First-principles data

r2SCAN+rVV10 run on Tl2MnCl4 in P21/m, (10-2) surface (remark: perhaps lowered by a distortion) finished: surface energy = 0.22 J/m²
DFT-r2SCAN run on MnCo5Ga4 in P4/mmm finished: root-mean-square Fermi velocity = 4.41 10⁵ m/s, plasma frequency along a = 4.50 eV, plasma frequency along b = 4.50 eV, plasma frequency along c = 2.31 eV
DFT-r2SCAN run on L21 Cu2MnSn finished: largest atomic moment = 3.98 μB, magnetisation = 0.81 T, size of the spin polarisation at Fermi level = 21 %, lead of parallel spins over the best other order = 102 meV per magnetic atom; vs experiment: ordered moment 4.1 μB (Heusler, for Mn), saturation moment per atom 1.02 μB (printed as average moment per Mn atom)
DFT-r2SCAN run on BaLaTe4 in C2/m finished: density = 5.89 g/cm³, energy above competing phases = 33 meV/atom, cohesive energy = 4.01 eV/atom, states at Fermi level = 0.35 per eV per atom
DFT-r2SCAN run on Hg2ZnTe3 in Cc finished: shear modulus = 17 GPa, Young's modulus = 45 GPa
r2SCAN+rVV10 run on MgCd4Te5 in P3m1, (10-10) surface finished: surface energy = 0.35 J/m²
DFT-r2SCAN run on HfNb2C2 in R3m, (01-18) face finished: surface energy = 2.28 J/m²
DFT-r2SCAN run on MgInGaO4 in P4122, (1 1 1) face (remark: may be polar) finished: surface energy = 1.62 J/m²